La3Pd (Pnma, No. 62), (100) facet, film 10.8 angstroms in thickness / r2SCAN+SOC / electronic DOS in a window of about ±0.2 eV centered on the Fermi energy 1.280 states/eV per atom
TiNbWAl (P4mm), (110) surface, 4.6 Å film / TM / electronic DOS in a window of about ±0.2 eV centered on the Fermi energy 1.172 states/eV per atom
Hf2VZn (P4/mmm, No. 123) / DFT-r2SCAN / electronic DOS in a window of about ±0.2 eV centered on the Fermi energy 1.306 states/eV per atom / average Fermi velocity 2.651 10⁵ m/s
mitrofanovite Pt3Te4 / DFT-PBEsol / electronic DOS in a window of about ±0.2 eV centered on the Fermi energy 0.321 states/eV per atom
HfTa2Nb2 (R-3m), (10-11) surface, 11.7 Å film / BEEF-vdW / electronic DOS in a window of about ±0.2 eV centered on the Fermi energy 1.472 states/eV per atom
Ag8As (I4/mmm), (100) surface, 17.3 Å film / DFT-r2SCAN / electronic DOS in a window of about ±0.2 eV centered on the Fermi energy 0.312 states/eV per atom
MgZn2 (C2/c, No. 15), (001) facet, film 7.2 angstroms in thickness / DFT-PBEsol / electronic DOS in a window of about ±0.2 eV centered on the Fermi energy 0.315 states/eV per atom
Zr8N3O2 (C2/m), (100) surface, 15.6 Å film / DFT-HSE06 / electronic DOS in a window of about ±0.2 eV centered on the Fermi energy 0.468 states/eV per atom